DFT results

SnHfBa2O6 [I4/mmm, No. 139]
functional: HSE06
calculated direct gap Eg^dir: 5.61 eV
calculated energy gap including spin-orbit interaction: 5.57 eV
calculated density: 7.78 g/cm3
E_compound − E_competing phases: -5 meV per atom

Ti2TaN3 [P-3m1]
functional: the learned potential PET-MAD, at its own relaxed structure and not DFT's
mean atomic volume of the MLFF-optimized structure: 9.89 A^3/atom
MLIP formation energy (MLIP-relaxed structures): -1.649 eV/atom
ΔE_MLIP vs. competing phases (all phases MLIP-relaxed): 97 meV per atom

ZnPtC4N4 [P42/mcm, No. 132]
functional: r2SCAN
remark: without LO-TO splitting
highest optical phonon frequency at Γ: 2292 cm⁻¹

ThWO7Te [P21/c, No. 14]
functional: r2SCAN
magnetic moment: 0.00 μB per atom

Bi3Zr5Se [P63/mcm, No. 193]
functional: r2SCAN
enthalpy of formation: -0.67 eV/atom

TaNaO3 [R3m, No. 160], element: Na, temperature: 1200, vacancies: 2
functional: PET-MAD, by classical dynamics
remark: an upper limit
log₁₀ Dtr of Na (or upper bound) at 1200 K for a vacancy fraction of 2% on its sublattice (universal-potential MD): -7.72 cm²/s
base-10 logarithm of the sodium ion conductivity (or its upper limit) at 1200 K with 2% vacancies on the sodium sublattice from molecular dynamics using a universal machine-learning potential: -3.33 S/cm

CaAc2O3Te [C2/m]
functional: r2SCAN
high-frequency dielectric constant ε∞ (r2SCAN): 4.98

FeCsI4 [I-4, No. 82]
functional: HSE06
calculated direct gap Eg^dir: 2.50 eV

post-aragonite SrCO3 [Pmmn]
functional: r2SCAN
calculated density: 4.22 g/cm3
E_compound − E_competing phases: 91 meV per atom
cohesive energy Ec: 5.96 eV/atom
experiment: SrCO3 (strontianite, Pnma): density 3.7 g/cm³ (298 K)

Pd2Ca7Sr [P4mm, No. 99]
functional: r2SCAN
solar absorptance αs (flat surface): 28 %
plasmonic figure of merit −ε′/ε″ at 633 nm: 1.88
optical reflectivity at a wavelength of 633 nm: 76 %
visible light transmission (VLT) at 10 nm film thickness: 62 %
polarization contrast in reflectance at 633 nm: 0 points
mean imaginary relative permittivity ε″ due to interband transitions in the 800–2500 nm range: 37.4

BaSr2SiO5 [I4/mcm]
functional: HSE06
calculated direct gap Eg^dir: 5.43 eV

AuHgGaP2 [I212121]
functional: r2SCAN
magnetic moment: 0.00 μB per atom

VNiP [P-62m]
functional: a learned potential, Reuss's bound at 300 K, on a structure that the potential relaxed and DFT didn't
Reuss bulk modulus at 300 K from a machine-learning interatomic potential: 198.6 GPa

ZrRu3C [Pm-3m]
functional: r2SCAN
volume per atom: 13.5 A^3/atom

YTe5 [P4/nmm]
functional: PBE
magnetic moment: 0.00 μB per atom

NdPb2NaS4 [P4/mmm, No. 123]
functional: r2SCAN+rVV10
enthalpy of formation: -1.32 eV/atom